DFT results

formula; case; method; remark; result
bare Mo(110); ordered monolayer of the alkyne C12H5F17 (R-C≡CH → RCC* + ½ H2, R = 1H,1H,2H,2H-perfluorodecyl), 3.58 molecules per nm², 1 per cell; rev-vdW-DF2; "this kind of calculation missed its lab check; such changes were mostly too negative"; change in work function on coating 0.65 eV
clean tungsten (110) surface; ordered monolayer of the phosphonic acid C6H7O3P (R-PO(OH)2 → RPO3* + H2, R = phenyl), 4.04 molecules per nm², 2 per cell; optB88-vdW on rev-vdW-DF2 geometries; "this kind of calculation missed its lab check; such changes were mostly too negative; noisy by about 0.05 eV"; change in work function on coating -1.76 eV
bare (0001) surface of α-Al₂O₃; ordered monolayer of the thiol C6H6S (R-SH → RS* + H*, R = phenyl, H* on a surface anion), 2.56 molecules per nm², 1 per cell; BEEF-vdW on rev-vdW-DF2 geometries; "this kind of calculation missed its lab check; such changes were mostly too negative"; change in work function on coating (the step in the vacuum level, with no band bending) -0.46 eV
clean copper (111) surface; ordered monolayer of the phosphonic acid C11H25O3P (R-PO(OH)2 → RPO3H* + ½ H2, R = undecyl), 4.55 molecules per nm², 1 per cell; optB88-vdW on rev-vdW-DF2 geometries; "this kind of calculation missed its lab check; such changes were mostly too negative; noisy by about 0.05 eV"; change in work function on coating -0.98 eV
bare (100) surface of TiN; ordered monolayer of the amine C8H19N (R-NH2 → RNH2*, R = octyl), 3.74 molecules per nm², 1 per cell; r2SCAN+rVV10 on rev-vdW-DF2 geometries; "this kind of calculation missed its lab check; such changes were mostly too negative"; change in work function on coating -1.59 eV
silanol-terminated alpha-quartz SiO₂(0001) (9.7 OH nm⁻², all geminal); ordered monolayer of the aminosilane C15H35NSi (O-H* + R-SiMe2(NMe2) → O-SiMe2R* + HNMe2, R = undecyl), 1.95 molecules per nm², 2 per cell; r2SCAN+rVV10 on rev-vdW-DF2 geometries; "this kind of calculation missed its lab check; such changes were mostly too negative"; change in work function on coating (the step in the vacuum level, with no band bending) -0.89 eV
clean silver (111) surface; ordered monolayer of the thiol C10H5F17S (R-SH → RS* + ½ H2, R = 1H,1H,2H,2H-perfluorodecyl), 2.78 molecules per nm², 1 per cell; r2SCAN+rVV10 on rev-vdW-DF2 geometries; "this kind of calculation missed its lab check; without the metal adatoms that real thiolates bind; such changes were mostly too negative"; change in work function on coating 0.46 eV
bare monoclinic HfO2(-111); ordered monolayer of the carboxylic acid C12H22O2 (R-COOH → RCOO* + H*, R = undec-10-enyl, H* on a surface anion), 4.58 molecules per nm², 2 per cell; r2SCAN+rVV10 on rev-vdW-DF2 geometries; "this kind of calculation missed its lab check; such changes were mostly too negative"; change in work function on coating (the step in the vacuum level, with no band bending) -1.21 eV
bare monoclinic ZrO₂(1̄11) substrate; ordered monolayer of the sulfonic acid C8H18O3S (R-SO3H → RSO3* + H*, R = octyl, H* on a surface anion), 4.51 molecules per nm², 2 per cell; BEEF-vdW on rev-vdW-DF2 geometries; "this kind of calculation missed its lab check; such changes were mostly too negative"; change in work function on coating (the step in the vacuum level, with no band bending) -0.35 eV